α-quartz silicon dioxide [P3221], Zr dopant on a Si site paired with an interstitial H atom (Zr_Si–H_i), charge +1, C1 symmetry, local vibrational mode: the only one, mainly a stretch of O-H
functional: HSE06 at r2SCAN's lattice
remark: rough, as the stretch pulls hard on its neighbours
harmonic wavenumber: 3371 cm-1

silicon (Si), substitutional Zn paired with an interstitial O atom (Zn_Si–O_i), charge 0, C2v symmetry, local vibrational mode: the only one
functional: HSE06 at r2SCAN's lattice
harmonic wavenumber (64-site cell, one k-point): 765 cm-1

Ge(100)-(2×1) with the dangling bond of each dimer atom saturated by H, band of the wag of CH2 bonded to C and N (mixed with the umbrella of CH3 bonded to C; 3 modes per cell) at the reacting site after the step Ge-H* + Hf(NEtMe)4 → Ge-Hf(NEtMe)3* + HNEtMe, 1.3 nm² cell
functional: PBEsol
remark: the product may have lower forms
harmonic wavenumber (intensity-weighted mean): 1313 cm-1

OH-terminated α-Al2O3(0001) with 15.3 bridging OH nm⁻², band of the skeletal bend at Mo bonded to five F and O (one mode per cell) at the reacting site before the step O-MoF5* + H2O → O-MoF4(OH)* + HF (earlier: MoF6 binds at O-H and loses F as HF), 1.4 nm² cell
functional: r2SCAN+rVV10
remark: such values missed their lab check in r2SCAN+rVV10; less sure, as it couples to atoms that were held
harmonic wavenumber: 316 cm-1
harmonic wavenumber with D in place of H: 314 cm-1

β-Si3N4(0001) with surface densities of 6.0 nm⁻² for NH2 and 6.0 nm⁻² for NH, band of the N-H stretch of hydrogen-bonded NH2 bonded to two Si (the higher in wavenumber of 2 such; one mode per cell) at the reacting site before the step N-MoF5* + NH3 → N-MoF4(NH2)* + HF (earlier: MoF6 binds at N-H and loses F as HF; one surface proton had also moved), 1.5 nm² cell
functional: rev-vdW-DF2
remark: such values missed their lab check in r2SCAN+rVV10
harmonic wavenumber: 2880 cm-1

(-111) facet of monoclinic HfO2 hydroxylated to 2.3 terminal and 2.3 bridging OH sites per nm², band of the bend of CH bonded to two C (mixed with the skeletal bend at CH bonded to two C; skeletal bend at C bonded to two C and N; the 9th highest in wavenumber of 9 such; one mode per cell) at the reacting site after the step OH* + aniline → NHPh* + H2O, 1.3 nm² cell
functional: r2SCAN+rVV10
remark: such values missed their lab check in r2SCAN+rVV10; the product may have lower forms
harmonic wavenumber: 729 cm-1

monoclinic IGZO (InGaZnO4) [P2/m], interstitial H atom paired with a native O interstitial (H_i–O_i), Ga and Zn ordered in rows, charge +1, C1 symmetry, local vibrational mode: the 3rd highest of 4, shared by the defect's O and H
functional: HSE06 at r2SCAN's lattice
remark: its lab check passed, but had no case like this
harmonic wavenumber: 1069 cm-1

fluorinated monoclinic ZrO2(-111), with 18.0 F per nm², band of the Zr-F stretch of F bonded to Zr (6 modes per cell), 1.3 nm² cell
functional: rev-vdW-DF2
remark: such values missed their lab check in r2SCAN+rVV10
harmonic wavenumber (intensity-weighted mean): 638 cm-1